Computed values

According to r²SCAN+SOC, CoFe3 [P2/m] has an orbital moments (spins along [0.93 0 1], Co) of 0.076 μB.
At the r²SCAN+SOC level, Ni10ScLa [Pmmm] shows an orbital moments (spins along a, La) of -0.007 μB and an orbital moments (spins along b, La) of -0.007 μB.
At the r²SCAN+SOC level, CrP2S6 [R3] shows an orbital moments (spins along c, Cr) of -0.019 μB and an orbital moments (spins along [1 0.57 0], Cr) of -0.019 μB.
At the r²SCAN+SOC level, Mn6ScSi6 [P6/mmm] shows an orbital moments (spins along c, Mn) of 0.021 μB and an orbital moments (spins along a, Mn) of 0.015 μB.
At the r²SCAN+SOC level, AlCo2Zr2 [Cmmm] shows an orbital moments (spins along c, Zr) of -0.006 μB and an orbital moments (spins along b, Zr) of -0.009 μB.
At the r²SCAN+SOC level, Sc6MnGa2 [P-62m] shows an orbital moments (spins along c, Mn) of 0.012 μB and an orbital moments (spins along a, Mn) of 0.016 μB.
According to r²SCAN+SOC, MnTl3K3O8 [R-3m] has an orbital moments (spins along [0.05 0.10 1], Mn) of -0.020 μB and an orbital moments (spins along [0.50 1 −0.01], Mn) of -0.017 μB.
At the r²SCAN+SOC level, IrNi8Sc3 [R3m] shows an orbital moments (spins along c, Ir) of 0.179 μB and an orbital moments (spins along a, Ir) of 0.168 μB.
At the r²SCAN+SOC level, Pd3MnCa2Sb4 [P-4m2] shows an orbital moments (spins along c, Mn) of 0.020 μB and an orbital moments (spins along a, Mn) of 0.019 μB.
At the r²SCAN+SOC level, AlFeMn2O6 [P1] shows an orbital moments (spins along [−0.23 1 −0.58], Fe) of 0.021 μB and an orbital moments (spins along [−0.52 0.47 1], Fe) of 0.022 μB.
According to r²SCAN+SOC, RhCr5 [P4/mmm] has an orbital moments (spins along a, Rh) of -0.026 μB.
According to r²SCAN+SOC, Pt2MoV [Cmmm] has an orbital moments (spins along c, Mo) of 0.011 μB.